Simulation summary

Within PBEsol + Boltzmann transport with a constant mean free path, La2Pd2In (No. 127) (r2SCAN structure) (remark: not checked against measurements) is found to have a transverse orbital magnetoresistance Δρ/ρ (averaged over three axes, with field times mean free path at 100 T nm) of 3.9 %, a transverse orbital magnetoresistance Δρ/ρ (averaged over three axes, with field times mean free path at 1000 T nm) of 78 %, a longitudinal orbital magnetoresistance Δρ/ρ (averaged over three axes, with field times mean free path at 100 T nm) of 1.8 % and a longitudinal orbital magnetoresistance Δρ/ρ (averaged over three axes, with field times mean free path at 1000 T nm) of 28 %.